Simulation summary

formula & case & functional & remark & result \\
\hline
O vacancy with added H near the amorphous Al2O3/amorphous InGaZnO4 interface & z = 6.6 Å into amorphous InGaZnO4, with z = 0 at interface 2 & DFT (r2SCAN) & one site in one model; includes a wider rearrangement of the stack; the passivant doesn't stay bonded at the defect; not checked against measurements & Eb(H) at constant q = +1 (vs. free H atom, Eb > 0 means bound) 3.11 eV \\
Cl on O's site in amorphous In-Ga-Zn oxide (In:Ga:Zn = 3:1:1) & Fermi level at the conduction band minimum, against ½Cl2 and ½O2 & hybrid DFT (HSE06) & a learned potential made the glass; not checked against measurements; some sites trap no further electrons & site-to-site standard deviation of the formation energy in charge state +1 0.64 eV \\
H atom transfer from adsorbed HCN to the Si-terminated C54-TiSi2(111) surface, leaving CN* & - & optB88-vdW//rev-vdW-DF2 & the same calculation in rev-vdW-DF2 missed its lab check & ETS − EIS, with the adsorbed reactant as initial state 1.45 eV; saddle-point energy with respect to the gaseous reactant -0.23 eV \\
SiCl2 adsorbed on Ni-terminated δ-Ni2Si(100) (axes b < a < c) & - & rev-vdW-DF2 & - & shortest interfacial Si–Ni bond, adsorbate Si to surface Ni 2.19 Å; shortest interfacial Cl–Ni bond, adsorbate Cl to surface Ni 2.32 Å; longest Cl-Si bond length in the adsorbate 2.20 Å \\
the gas-phase dissociative ionization e⁻ + GeCl2(OMe) → GeCl2⁺ + OCH3 + 2 e⁻ & - & ωB97M-V//ωB97X-D3(BJ) & not checked against measurements & thermochemical threshold Eth(0 K) 11.71 eV \\
slab model of the monoclinic Hf0.5Zr0.5O2 (100) surface (P21/c, free-standing, 6 cation layers) & layer-by-layer Hf/Zr alternation, 2 O-to-NH substitution(s) per surface in a 27 Å² cell & r²SCAN+rVV10 & not checked against measurements; sensitive to the arrangement of H; the k-mesh can miss a band edge & average bulk-based EA of the two surfaces 1.88 eV \\
orthorhombic Pca2_1 HfO2:Zr with Zr on 25% of cation sites and the dopants put into adjacent cation planes in turn, the planes normal to the polar phase's c axis & Hf24Zr8O64 supercell, zero stress & DFT-LDA & - & direction-averaged clamped-strain static permittivity 21.9; low-frequency dielectric constant along [100], the long axis, at constant strain 19.5; κ along b (static, fixed strain) 24.3; static dielectric constant parallel to the polarization axis c at constant strain 21.9 \\
bare rutile SnO2(110) & ordered monolayer of the thiol C12H26S (R-SH → RS* + H*, R = dodecyl, H* on a surface anion), 2.33 molecules per nm², 1 per cell & optB88-vdW on rev-vdW-DF2 geometries & not checked against measurements; sensitive to the slab's thickness & monolayer formation energy per molecule from the uncoated substrate and the vapor (negative values favorable) -3.31 eV \\
gas-phase dissociative ionization e⁻ + Ru(CO)4(NMe3) → Ru(CO)3(NMe3)⁺ + CO + 2 e⁻ & - & B2GP-PLYP-D3(BJ)//ωB97X-D3(BJ) & not checked against measurements & thermochemical threshold Eth(0 K) 8.18 eV \\
amorphous phase of InGaZnO4 (270 K/ps quench) & In atom (with a share of the trapped electrons; neighbours O at 2.10, 2.20, 2.36 and 2.37 Å; nearest metal Ga at 2.64 Å; 2.53 Å from the defect) at interstitial H (charge -1; as a hydroxyl; nearest metals Zn at 2.4 Å, Zn at 2.4 Å, In at 2.5 Å, Ga at 2.6 Å and In at 2.6 Å) & DFT (r2SCAN) & a learned potential made the glass; metals trap two of the electrons, and in HSE06 such forms are almost never as stable as charge +1 & gain ΔNs in sphere-integrated s-state occupation, referenced to the same atom in the defect-free system 0.16 \\
gaseous Ni(acac)2 & 10 Pa in 100 Pa of N2, acac: acetylacetonate & unimolecular rate theory on PBE0-D3(BJ) & the same calculation in ωB97M-V missed its lab check on main-group rates; the fastest channel needs a change of spin, so may be far slower; a ground state's spin is unsure & lg(k_upper / s⁻¹) at 100 °C, one-step unimolecular decomposition, sum over channels -16.8; lg(k_upper / s⁻¹) at 200 °C, one-step unimolecular decomposition, sum over channels -9.4; lg(k_upper / s⁻¹) at 300 °C, one-step unimolecular decomposition, sum over channels -5.3; lg(k_upper / s⁻¹) at 400 °C, one-step unimolecular decomposition, sum over channels -2.4; temperature for an upper-limit total one-step unimolecular decomposition rate of 0.01 s⁻¹ 415 °C \\
clean copper (111) surface & ordered monolayer of the thiol C6HF5S (R-SH → RS* + ½ H2, R = pentafluorophenyl), 3.64 molecules/nm², 2 per cell & optB88-vdW on rev-vdW-DF2 geometries & not checked against measurements; noisy by about 0.05 eV & work function of the surface without the monolayer 5.09 eV \\